Within r2SCAN meta-GGA, an O atom (bonded to 1 In, 1 Ga and 2 Zn; to 1 In, 1 Ga and 1 Zn without the defect; 3.95 Å from the defect) at an O vacancy (charge +2; the missing O was bonded to 1 In and 3 Zn; nearest metals Zn at 2.1 Å, In at 2.2 Å, Zn at 2.7 Å, Zn at 2.8 Å and Ga at 3.3 Å) in amorphous InGaZnO4 of low density (5.53 g/cm³) (remark: not checked against measurements; a learned potential made the glass; without the cell's charged background, about 0.2 eV higher per unit of positive charge; with the core hole its sign may differ) is found to have an initial-state O 1s binding-energy shift (relative to its element's mean in the defect-free film) of 0.16 eV and an initial-state O 1s binding-energy shift (relative to the same atom without the defect) of 0.20 eV. Within r2SCAN meta-GGA, an O atom (bonded to 1 In and 2 Ga; 3.98 Å from the defect) at an O vacancy (charge +2; the missing O was bonded to 2 In, 1 Ga and 1 Zn; nearest metals In at 2.1 Å, Ga at 2.2 Å, Zn at 2.5 Å, Zn at 3.6 Å and In at 3.6 Å) in amorphous In-Ga-Zn oxide (In:Ga:Zn = 1:3:2) (remark: not checked against measurements; a learned potential made the glass; without the cell's charged background, about 0.2 eV higher per unit of positive charge; with the core hole its sign may differ) is found to have an initial-state O 1s binding-energy shift (relative to its element's mean in the defect-free film) of -0.07 eV and an initial-state O 1s binding-energy shift (relative to the same atom without the defect) of 0.32 eV. Within r2SCAN meta-GGA, an O atom (bonded to 1 In, 1 Ga and 2 Zn; 3.88 Å from the defect) at an O vacancy (charge +2; the missing O was bonded to 2 Ga and 1 Zn; nearest metals Ga at 1.7 Å, Zn at 1.9 Å, Ga at 1.9 Å, Zn at 3.3 Å and In at 3.3 Å) in amorphous In-Ga-Zn oxide (In:Ga:Zn = 1:1:2) (remark: not checked against measurements; a learned potential made the glass; the structure isn't a minimum in HSE06; includes a lasting rearrangement of the glass; without the cell's charged background, about 0.2 eV higher per unit of positive charge; with the core hole its sign may differ) is found to have an initial-state O 1s binding-energy shift (relative to its element's mean in the defect-free film) of 1.15 eV and an initial-state O 1s binding-energy shift (relative to the same atom without the defect) of 0.53 eV.